First-principles data

We ran PBEsol ΔSCF on r²SCAN+rVV10 geometries on a C atom (bonded to 3 H and Ga) of intact adsorbed GaMe on bare Cu(111) (coverage 1.14 per nm²) (remark: its lab check passed, but had no case like this; the hole is probably overscreened in this small cell) and found that its Fermi-referenced C 1s XPS binding energy calibrated to a single measured peak is 283.94 eV.

When the reaction O-H* + HfCl4 → O-HfCl3* + HCl at a full inhibitor layer of butylphosphonic acid (bound by BuPO3H2 + OH* → PC4H10O3* + H2O; 3.3 per nm²) on amorphous HfO2 surface with an OH density of 6.7 nm⁻² (1.19 nm² supercell, gas pressure 10 Pa) is calculated with transition-state theory on ωB97M-V//r²SCAN+rVV10 (remark: not checked against measurements; one patch of a glass that a learned potential made; the top may be a constrained point on the way into the layer; with estimated vibrations), the log10 k_fwd (k_fwd in s⁻¹, adsorbed reactant) at 250 °C is 3.5.

We ran HSE06 ΔSCF on r²SCAN geometries on Sn_Si–B_Si in elemental silicon (charge -1, atom: Sn with 1 B at 2.29 Å and 3 Si at 2.56 Å, part of the defect) (remark: such values missed their lab check, which had only other elements; one k-point can split like atoms by about 0.3 eV) and found that its Sn 3d XPS chemical shift vs. Sn on the Si site (q = 0) is -0.40 eV.

When the gas-phase reaction cyclo[C(CH3)(SiI3)CHCHCHCH] → cyclo[C(CH2)CHCHCHCH] + SiHI3 is calculated with transition-state theory on r²SCAN-D4//PBE0-D3(BJ) with Lindemann falloff (remark: the same calculation in ωB97M-V missed its lab check on main-group rates), the log10(k/s⁻¹) at 300 °C and 100 Pa N2 is -13.8.

We ran RPBE//rev-vdW-DF2 on CH3C(CH2)(CH3)N* dissociation into CH3C(CH2)CH3* and N* on the N-terminated ε-TaN(10-11) surface (remark: not checked against measurements) and found that its reaction energy at infinite separation of the adsorbed species is -0.23 eV.

When a cell of 16 TiO2 units in the α-PbO2 structure with 1 Ti exchanged for Al and 1 O for Cl (minimum-energy configuration among those examined, symmetry P1, at zero applied stress) is calculated with r²SCAN+rVV10 (remark: not checked against measurements; the α-PbO2-type cell's phonons weren't tested), the min. lattice const. is 4.563 angstrom, the middle value of the three lattice constants is 4.900 angstrom, the max(a, b, c) is 5.526 angstrom, the cell volume divided by the number of formula units is 30.87 Å^3 and the largest deviation of an atom from its ideal position is 0.38 angstrom.

When CHNH adsorbed on Si-terminated ZrSi2(021) (axes c < a < b) is calculated with r²SCAN+rVV10//rev-vdW-DF2 (remark: the same calculation in rev-vdW-DF2 missed its lab check), the formation energy (gas-phase references: CH4, NH3, H2) is 1.14 eV.

We ran LDA on Pca2₁ ZrO2 ((011) epitaxial film, in-plane biaxial strain -2%) (remark: not checked against measurements) and found that its calculated electronic band gap is 3.95 eV.

We ran harmonic transition-state theory on rev-vdW-DF2 on the dissociation of adsorbed Si2H6 into adsorbed SiH3SiH2 and H on Si/Ti-terminated C54 TiSi2(131) (a < b < c setting) (remark: this method missed its lab check on barriers) and found that its log10 of the forward rate constant in s⁻¹ at 200 °C is 13.0, its log10 of the forward rate constant in s⁻¹ at 300 °C is 13.0, its log10 of the forward rate constant in s⁻¹ at 400 °C is 13.0 and its common logarithm of the reaction probability per molecule striking the surface from the gas at 300 °C is 0.0.

When the reaction GeH4(g) → GeH3* + H* (dissociative adsorption; GeH3 goes to the Ge atom and H to the Sn atom) at the two atoms of one dimer (bare Ge and bare Sn) on hydrogen-passivated (2×1) reconstruction of the germanium (001) surface, outside the reaction site (cell cross-section 2.56 nm² parallel to the surface) is calculated with HSE06-D3(BJ)//r²SCAN+rVV10 (remark: not checked against measurements; other bonds change too; the product isn't quite the equation's), the ΔE_rxn from the separated reactants to the product is -0.14 eV.

When the gas-phase reaction SnH3(iBu) → SnH2 + isobutane is calculated with PBE0-D3(BJ) (remark: not checked against measurements), the ΔH‡ (298 K), one step is 215.1 kJ mol⁻¹ and the ΔS^‡ for one step at 298 K, 1 bar is 3 J/(mol K).

When the reaction MoO2Cl2 → MoO2Cl* + Cl* at a full inhibitor layer of methanesulfonic acid (bound by MeSO3H → CH3SO3* + ½ H2; 5.9 per nm²) on pristine Mo(110) (1.54 nm² supercell, gas pressure 10 Pa) is calculated with transition-state theory on rev-vdW-DF2//r²SCAN+rVV10 (remark: not checked against measurements; from a constrained structure, not a true saddle; the inhibitors move aside, over an unknown barrier; the top may be a constrained point on the way into the layer; with estimated vibrations), the log10 k_fwd (k_fwd in s⁻¹, adsorbed reactant) at 400 °C is 3.9.

We ran HSE06 on Mg on Ga's site near the interface of amorphous SiO2 on amorphous InGaZnO4 (model 2) (3.9 Å into the amorphous InGaZnO4 from interface 1) (remark: one site in one model; this method missed its lab check) and found that its ε(+1/-1) − E_VBM, a-InGaZnO4 is 1.38 eV.

When Ti5Ge3 (space group P63/mcm) (r2SCAN structure) is calculated with HSE06 + Boltzmann transport with a constant mean free path (remark: the same calculation in r2SCAN missed its lab check), the apparent carrier concentration from the magnitude of the mean Hall coefficient at 295 K is 1.16 ×10²² cm⁻³ and the μ_H(295 K) per nm of mean free path is 2.13 cm² V⁻¹ s⁻¹.

When bis(diethylamino)silane adsorbed on a full inhibitor layer of (dimethylamino)trimethylsilane (bound by SiMe3(NMe2) → SiC5H14N* + ½ H2; 2.0 per nm²), less one molecule per cell, on bare W(110) (1.48 nm² cell) is calculated with transition-state theory on rev-vdW-DF2//r²SCAN+rVV10 (remark: not checked against measurements; with estimated vibrations), the Arrhenius E_des for intact molecular desorption at 250 °C is 3.21 eV, the log10 of the molecular desorption rate constant in s⁻¹ at 150 °C is -17.8, the log10 of the molecular desorption rate constant in s⁻¹ at 250 °C is -10.5 and the log10 of the molecular desorption rate constant in s⁻¹ at 350 °C is -5.5.

When cleavage on the (0001) plane of MoP (space group P-6m2) (WC-type structure, with a stepped cut in a cell of 3.24 × 5.60 Å) is calculated with RPBE on rescaled r²SCAN geometries (remark: not checked against measurements), the relaxed cleavage energy (sum over both faces, most stable structure found in r2SCAN) is 4.32 J/m^2.